cubic LaPd3S4 (Pm-3n), r2SCAN-relaxed structure / HSE06 + Boltzmann transport with a constant mean free path (remark: not checked against measurements) / transverse orbital magnetoresistance Δρ/ρ (averaged over three axes, with field times mean free path at 100 T nm) 3.1 % / transverse orbital magnetoresistance Δρ/ρ (averaged over three axes, with field times mean free path at 1000 T nm) 69 % / longitudinal orbital magnetoresistance Δρ/ρ (averaged over three axes, with field times mean free path at 100 T nm) 1.8 % / longitudinal orbital magnetoresistance Δρ/ρ (averaged over three axes, with field times mean free path at 1000 T nm) 18 %
YZnAl (P63/mmc), r2SCAN structure / r2SCAN + spin-orbit coupling + Boltzmann transport with a constant mean free path (remark: not checked against measurements) / transverse orbital magnetoresistance Δρ/ρ (averaged over three axes, with field times mean free path at 100 T nm) 3.3 % / transverse orbital magnetoresistance Δρ/ρ (averaged over three axes, with field times mean free path at 1000 T nm) 68 % / longitudinal orbital magnetoresistance Δρ/ρ (averaged over three axes, with field times mean free path at 100 T nm) 1.3 % / longitudinal orbital magnetoresistance Δρ/ρ (averaged over three axes, with field times mean free path at 1000 T nm) 23 %
Li2PdH2 (I4/mmm), r2SCAN structure / r2SCAN + spin-orbit coupling + Boltzmann transport with a constant mean free path (remark: not checked against measurements) / transverse orbital magnetoresistance Δρ/ρ (averaged over three axes, with field times mean free path at 100 T nm) 0.93 % / transverse orbital magnetoresistance Δρ/ρ (averaged over three axes, with field times mean free path at 1000 T nm) 42 % / longitudinal orbital magnetoresistance Δρ/ρ (averaged over three axes, with field times mean free path at 100 T nm) 1.1 % / longitudinal orbital magnetoresistance Δρ/ρ (averaged over three axes, with field times mean free path at 1000 T nm) 52 %
Rh5Ge3 (Pbam), r2SCAN structure, axes c < a < b / LAK + Boltzmann transport with a constant mean free path (remark: not checked against measurements) / transverse orbital magnetoresistance Δρ/ρ (averaged over three axes, with field times mean free path at 100 T nm) 2.7 % / transverse orbital magnetoresistance Δρ/ρ (averaged over three axes, with field times mean free path at 1000 T nm) 58 % / longitudinal orbital magnetoresistance Δρ/ρ (averaged over three axes, with field times mean free path at 100 T nm) 1.1 % / longitudinal orbital magnetoresistance Δρ/ρ (averaged over three axes, with field times mean free path at 1000 T nm) 22 %
hexagonal Lu5Tl3 (P6_3/mcm), r2SCAN-relaxed structure / HSE06 + Boltzmann transport with a constant mean free path (remark: not checked against measurements) / transverse orbital magnetoresistance Δρ/ρ (averaged over three axes, with field times mean free path at 100 T nm) 4.7 % / transverse orbital magnetoresistance Δρ/ρ (averaged over three axes, with field times mean free path at 1000 T nm) 110 % / longitudinal orbital magnetoresistance Δρ/ρ (averaged over three axes, with field times mean free path at 100 T nm) 1.9 % / longitudinal orbital magnetoresistance Δρ/ρ (averaged over three axes, with field times mean free path at 1000 T nm) 30 %
orthorhombic Lu2Pt (Pnma), r2SCAN-relaxed structure, b < a < c / HSE06 + Boltzmann transport with a constant mean free path (remark: not checked against measurements) / transverse orbital magnetoresistance Δρ/ρ (averaged over three axes, with field times mean free path at 100 T nm) 2.9 % / transverse orbital magnetoresistance Δρ/ρ (averaged over three axes, with field times mean free path at 1000 T nm) 64 % / longitudinal orbital magnetoresistance Δρ/ρ (averaged over three axes, with field times mean free path at 100 T nm) 1.5 % / longitudinal orbital magnetoresistance Δρ/ρ (averaged over three axes, with field times mean free path at 1000 T nm) 24 %
trigonal Ti6O (P-31c), r2SCAN-relaxed structure / PBEsol + Boltzmann transport with a constant mean free path (remark: not checked against measurements) / transverse orbital magnetoresistance Δρ/ρ (averaged over three axes, with field times mean free path at 100 T nm) 3.3 % / transverse orbital magnetoresistance Δρ/ρ (averaged over three axes, with field times mean free path at 1000 T nm) 59 % / longitudinal orbital magnetoresistance Δρ/ρ (averaged over three axes, with field times mean free path at 100 T nm) 1.8 % / longitudinal orbital magnetoresistance Δρ/ρ (averaged over three axes, with field times mean free path at 1000 T nm) 27 %
monoclinic Rb3Cu8S6 (C2/m), crystal structure from r²SCAN, cell edges b, c, a in order of increasing length / r2SCAN + spin-orbit coupling + Boltzmann transport with a constant mean free path (remark: not checked against measurements) / transverse orbital magnetoresistance Δρ/ρ (averaged over three axes, with field times mean free path at 100 T nm) 1.7 % / transverse orbital magnetoresistance Δρ/ρ (averaged over three axes, with field times mean free path at 1000 T nm) 47 % / longitudinal orbital magnetoresistance Δρ/ρ (averaged over three axes, with field times mean free path at 100 T nm) 1.3 % / longitudinal orbital magnetoresistance Δρ/ρ (averaged over three axes, with field times mean free path at 1000 T nm) 32 %
Mg3Au (P63cm), r2SCAN structure / PBEsol + Boltzmann transport with a constant mean free path (remark: not checked against measurements) / transverse orbital magnetoresistance Δρ/ρ (averaged over three axes, with field times mean free path at 100 T nm) 9.4 % / transverse orbital magnetoresistance Δρ/ρ (averaged over three axes, with field times mean free path at 1000 T nm) 120 % / longitudinal orbital magnetoresistance Δρ/ρ (averaged over three axes, with field times mean free path at 100 T nm) 5.2 % / longitudinal orbital magnetoresistance Δρ/ρ (averaged over three axes, with field times mean free path at 1000 T nm) 43 %
orthorhombic Nb4V2Si5 (Ibam), relaxed using the r2SCAN functional, c the shortest axis and b the longest / PBEsol + Boltzmann transport with a constant mean free path (remark: not checked against measurements) / transverse orbital magnetoresistance Δρ/ρ (averaged over three axes, with field times mean free path at 100 T nm) 5.3 % / transverse orbital magnetoresistance Δρ/ρ (averaged over three axes, with field times mean free path at 1000 T nm) 100 % / longitudinal orbital magnetoresistance Δρ/ρ (averaged over three axes, with field times mean free path at 100 T nm) 2.5 % / longitudinal orbital magnetoresistance Δρ/ρ (averaged over three axes, with field times mean free path at 1000 T nm) 29 %
orthorhombic CaPdIn4 (Cmcm), DFT-r2SCAN optimised structure, a0 < c0 < b0 / HSE06 + Boltzmann transport with a constant mean free path (remark: not checked against measurements) / transverse orbital magnetoresistance Δρ/ρ (averaged over three axes, with field times mean free path at 100 T nm) 3.3 % / transverse orbital magnetoresistance Δρ/ρ (averaged over three axes, with field times mean free path at 1000 T nm) 69 % / longitudinal orbital magnetoresistance Δρ/ρ (averaged over three axes, with field times mean free path at 100 T nm) 1.3 % / longitudinal orbital magnetoresistance Δρ/ρ (averaged over three axes, with field times mean free path at 1000 T nm) 19 %
monoclinic IrBi2 (P2_1/c), r2SCAN-relaxed structure, b < a < c / PBEsol + Boltzmann transport with a constant mean free path (remark: not checked against measurements; without dispersion, so weakly bound layers or chains may lie too far apart) / transverse orbital magnetoresistance Δρ/ρ (averaged over three axes, with field times mean free path at 100 T nm) 3.6 % / transverse orbital magnetoresistance Δρ/ρ (averaged over three axes, with field times mean free path at 1000 T nm) 140 % / longitudinal orbital magnetoresistance Δρ/ρ (averaged over three axes, with field times mean free path at 100 T nm) 1.6 % / longitudinal orbital magnetoresistance Δρ/ρ (averaged over three axes, with field times mean free path at 1000 T nm) 25 %
hexagonal La7Pd3 (P6_3mc), r2SCAN-relaxed structure / LAK + Boltzmann transport with a constant mean free path (remark: not checked against measurements) / transverse orbital magnetoresistance Δρ/ρ (averaged over three axes, with field times mean free path at 100 T nm) 4.7 % / transverse orbital magnetoresistance Δρ/ρ (averaged over three axes, with field times mean free path at 1000 T nm) 130 % / longitudinal orbital magnetoresistance Δρ/ρ (averaged over three axes, with field times mean free path at 100 T nm) 2.2 % / longitudinal orbital magnetoresistance Δρ/ρ (averaged over three axes, with field times mean free path at 1000 T nm) 39 %
CaRh3B2 (P6/mmm), r2SCAN structure / r2SCAN + spin-orbit coupling + Boltzmann transport with a constant mean free path (remark: not checked against measurements) / transverse orbital magnetoresistance Δρ/ρ (averaged over three axes, with field times mean free path at 100 T nm) 1.6 % / transverse orbital magnetoresistance Δρ/ρ (averaged over three axes, with field times mean free path at 1000 T nm) 47 % / longitudinal orbital magnetoresistance Δρ/ρ (averaged over three axes, with field times mean free path at 100 T nm) 0.30 % / longitudinal orbital magnetoresistance Δρ/ρ (averaged over three axes, with field times mean free path at 1000 T nm) 8.9 %
tetragonal LiNi2P2 (I4/mmm), r2SCAN-relaxed structure / r2SCAN + Boltzmann transport with a constant mean free path (remark: not checked against measurements) / transverse orbital magnetoresistance Δρ/ρ (averaged over three axes, with field times mean free path at 100 T nm) 1.1 % / transverse orbital magnetoresistance Δρ/ρ (averaged over three axes, with field times mean free path at 1000 T nm) 31 % / longitudinal orbital magnetoresistance Δρ/ρ (averaged over three axes, with field times mean free path at 100 T nm) 0.55 % / longitudinal orbital magnetoresistance Δρ/ρ (averaged over three axes, with field times mean free path at 1000 T nm) 16 %
CuTe2 (Pa-3), r2SCAN structure / r2SCAN + Boltzmann transport with a constant mean free path (remark: not checked against measurements) / transverse orbital magnetoresistance Δρ/ρ (averaged over three axes, with field times mean free path at 100 T nm) 1.7 % / transverse orbital magnetoresistance Δρ/ρ (averaged over three axes, with field times mean free path at 1000 T nm) 48 % / longitudinal orbital magnetoresistance Δρ/ρ (averaged over three axes, with field times mean free path at 100 T nm) 0.88 % / longitudinal orbital magnetoresistance Δρ/ρ (averaged over three axes, with field times mean free path at 1000 T nm) 11 %
hexagonal ScRuP (P-62m), r2SCAN-relaxed structure / PBEsol + Boltzmann transport with a constant mean free path (remark: not checked against measurements) / transverse orbital magnetoresistance Δρ/ρ (averaged over three axes, with field times mean free path at 100 T nm) 0.48 % / transverse orbital magnetoresistance Δρ/ρ (averaged over three axes, with field times mean free path at 1000 T nm) 29 % / longitudinal orbital magnetoresistance Δρ/ρ (averaged over three axes, with field times mean free path at 100 T nm) 0.30 % / longitudinal orbital magnetoresistance Δρ/ρ (averaged over three axes, with field times mean free path at 1000 T nm) 16 %
orthorhombic HfCoAs (Pnma), r2SCAN-relaxed structure, b < a < c / PBEsol + Boltzmann transport with a constant mean free path (remark: not checked against measurements; its Fermi surface is small, so slight doping could change this greatly) / transverse orbital magnetoresistance Δρ/ρ (averaged over three axes, with field times mean free path at 100 T nm) 4.5 % / transverse orbital magnetoresistance Δρ/ρ (averaged over three axes, with field times mean free path at 1000 T nm) 160 % / longitudinal orbital magnetoresistance Δρ/ρ (averaged over three axes, with field times mean free path at 100 T nm) 0.71 % / longitudinal orbital magnetoresistance Δρ/ρ (averaged over three axes, with field times mean free path at 1000 T nm) 10 %
orthorhombic NbPd2 (Immm), r2SCAN-relaxed structure, a < b < c / r2SCAN + Boltzmann transport with a constant mean free path (remark: not checked against measurements) / transverse orbital magnetoresistance Δρ/ρ (averaged over three axes, with field times mean free path at 100 T nm) 0.44 % / transverse orbital magnetoresistance Δρ/ρ (averaged over three axes, with field times mean free path at 1000 T nm) 17 % / longitudinal orbital magnetoresistance Δρ/ρ (averaged over three axes, with field times mean free path at 100 T nm) 0.40 % / longitudinal orbital magnetoresistance Δρ/ρ (averaged over three axes, with field times mean free path at 1000 T nm) 13 %
orthorhombic nickel monophosphide (NiP) (Pbca), DFT-r2SCAN optimised structure, a0 < c0 < b0 / PBEsol + Boltzmann transport with a constant mean free path (remark: not checked against measurements) / transverse orbital magnetoresistance Δρ/ρ (averaged over three axes, with field times mean free path at 100 T nm) 1.8 % / transverse orbital magnetoresistance Δρ/ρ (averaged over three axes, with field times mean free path at 1000 T nm) 68 % / longitudinal orbital magnetoresistance Δρ/ρ (averaged over three axes, with field times mean free path at 100 T nm) 0.57 % / longitudinal orbital magnetoresistance Δρ/ρ (averaged over three axes, with field times mean free path at 1000 T nm) 12 %
rhombohedral Ca3Cu2Al7 (R-3m), r2SCAN-relaxed structure / HSE06 + Boltzmann transport with a constant mean free path (remark: not checked against measurements) / transverse orbital magnetoresistance Δρ/ρ (averaged over three axes, with field times mean free path at 100 T nm) 2.5 % / transverse orbital magnetoresistance Δρ/ρ (averaged over three axes, with field times mean free path at 1000 T nm) 55 % / longitudinal orbital magnetoresistance Δρ/ρ (averaged over three axes, with field times mean free path at 100 T nm) 1.0 % / longitudinal orbital magnetoresistance Δρ/ρ (averaged over three axes, with field times mean free path at 1000 T nm) 18 %
YMgAl (P-62m), r2SCAN structure / PBEsol + Boltzmann transport with a constant mean free path (remark: not checked against measurements) / transverse orbital magnetoresistance Δρ/ρ (averaged over three axes, with field times mean free path at 100 T nm) 2.4 % / transverse orbital magnetoresistance Δρ/ρ (averaged over three axes, with field times mean free path at 1000 T nm) 110 % / longitudinal orbital magnetoresistance Δρ/ρ (averaged over three axes, with field times mean free path at 100 T nm) 0.61 % / longitudinal orbital magnetoresistance Δρ/ρ (averaged over three axes, with field times mean free path at 1000 T nm) 10 %
A15 Mo3Al (Pm-3n), r2SCAN-relaxed structure / r2SCAN + Boltzmann transport with a constant mean free path (remark: not checked against measurements) / transverse orbital magnetoresistance Δρ/ρ (averaged over three axes, with field times mean free path at 100 T nm) 1.6 % / transverse orbital magnetoresistance Δρ/ρ (averaged over three axes, with field times mean free path at 1000 T nm) 35 % / longitudinal orbital magnetoresistance Δρ/ρ (averaged over three axes, with field times mean free path at 100 T nm) 0.46 % / longitudinal orbital magnetoresistance Δρ/ρ (averaged over three axes, with field times mean free path at 1000 T nm) 3.6 %
cubic Sc4Ru7Ge6 (Im-3m), r2SCAN-relaxed structure / LAK + Boltzmann transport with a constant mean free path (remark: not checked against measurements) / transverse orbital magnetoresistance Δρ/ρ (averaged over three axes, with field times mean free path at 100 T nm) 3.9 % / transverse orbital magnetoresistance Δρ/ρ (averaged over three axes, with field times mean free path at 1000 T nm) 85 % / longitudinal orbital magnetoresistance Δρ/ρ (averaged over three axes, with field times mean free path at 100 T nm) 2.2 % / longitudinal orbital magnetoresistance Δρ/ρ (averaged over three axes, with field times mean free path at 1000 T nm) 24 %